Within PBE0, Ca4IrO6 (R-3c) (remark: the magnetic order is undecided) is found to have a total magnetic moment per atom of 0.09 μ_B/atom.
Ag2ZnSiSe4 (I-4) was studied in HSE06, where its total magnetic moment per atom equals 0.00 μ_B/atom.
Lu2HgO4 (C2/m, #12) was studied in r2SCAN, where its total magnetic moment per atom equals 0.00 μ_B/atom.
Within r2SCAN+rVV10, Nb3B2 (P4/mbm, #127) is found to have a total magnetic moment per atom of 0.00 μ_B/atom.
Within r2SCAN, Sr2Ni3Si2 (Pmma, #51) is found to have a total magnetic moment per atom of 0.00 μ_B/atom.
Mg2CdO3 (Immm) was studied in r2SCAN, where its total magnetic moment per atom equals 0.00 μ_B/atom.
YCu2ScTe4 (P3m1, #156) was studied in r2SCAN+rVV10, where its total magnetic moment per atom equals 0.00 μ_B/atom.
Within r2SCAN+rVV10, SrZn (Pnma, #62) (remark: the magnetic order is undecided) is found to have a total magnetic moment per atom of 0.05 μ_B/atom.
Within r2SCAN, Pd6Ag3Te (C2/m, #12) is found to have a total magnetic moment per atom of 0.00 μ_B/atom.
Within HSE06, Rb4SnS4 (P-43n, #218) is found to have a total magnetic moment per atom of 0.00 μ_B/atom.
Within r2SCAN, Sr2PdO3 (Immm, #71) is found to have a total magnetic moment per atom of 0.00 μ_B/atom.
La2ZnTiO6 (P21/c) was studied in HSE06, where its total magnetic moment per atom equals 0.00 μ_B/atom.
Sr2FeO4 (I4/mmm) was studied in r2SCAN (remark: the magnetic order is undecided), where its total magnetic moment per atom equals 0.54 μ_B/atom.
SrSn3S4 (Pm, #6) was studied in r2SCAN+rVV10, where its total magnetic moment per atom equals 0.00 μ_B/atom.
Ca3NF3 (Pm-3m, #221) was studied in r2SCAN+rVV10, where its total magnetic moment per atom equals 0.00 μ_B/atom.
Within r2SCAN+rVV10, La4InSb2 (I-42d, #122) (remark: the magnetic order is undecided) is found to have a total magnetic moment per atom of 0.09 μ_B/atom.
K2Zn3O4 (C2/c, #15) was studied in r2SCAN, where its total magnetic moment per atom equals 0.00 μ_B/atom.
NaSrAs (P-62m, #189) was studied in HSE06, where its total magnetic moment per atom equals 0.00 μ_B/atom.
Within r2SCAN, Sr3Ni4As4 (C2/m) is found to have a total magnetic moment per atom of 0.00 μ_B/atom.
Ag5Te4 (I4/m, #87) was studied in r2SCAN+rVV10, where its total magnetic moment per atom equals 0.00 μ_B/atom.
Mn6FeRh (P4/mmm, #123) was studied in r2SCAN, where its total magnetic moment per atom equals 1.11 μ_B/atom.
BaSn2O3 (Cmcm, #63) was studied in r2SCAN+rVV10, where its total magnetic moment per atom equals 0.00 μ_B/atom.
Within r2SCAN, Hf2Pd3Cu (P4mm, #99) is found to have a total magnetic moment per atom of 0.00 μ_B/atom.
Gd2Ti2O5Te2 (I4/mmm) was studied in r2SCAN (remark: the magnetic order is undecided), where its total magnetic moment per atom equals 0.00 μ_B/atom.
Ba5Bi2O2 (Ima2, #46) was studied in r2SCAN, where its total magnetic moment per atom equals 0.00 μ_B/atom.
In experiments on Fe0.5Ni0.5 (alloy, Fm-3m), the saturation moment per atom is 1.56 μB (single crystal, 300 K, disordered, volume magnetization). L10 FeNi was studied in r2SCAN, where its total magnetic moment per atom equals 1.76 μ_B/atom.
Within r2SCAN+rVV10, CaSn4Te5 (Immm, #71) is found to have a total magnetic moment per atom of 0.00 μ_B/atom.
Within r2SCAN, MgHfO3 (R3c, #161) is found to have a total magnetic moment per atom of 0.00 μ_B/atom.
Cu3NbTe2Se2 (Cmm2, #35) was studied in r2SCAN+rVV10, where its total magnetic moment per atom equals 0.00 μ_B/atom.
LiVP2O7 (P21, #4) was studied in r2SCAN+rVV10, where its total magnetic moment per atom equals 0.18 μ_B/atom.
Within HSE06, Na3PaO4 (I4/mmm, #139) is found to have a total magnetic moment per atom of 0.00 μ_B/atom.
Ca3Al2O6 (R3, #146) was studied in r2SCAN, where its total magnetic moment per atom equals 0.00 μ_B/atom.